First-principles data

crystal; symmetry; case; method; ionisation energy [eV]
CdGa₂HfO₆ (10-10); P-3m1; film thickness 8.9 Å; HSE06 hybrid DFT; 6.56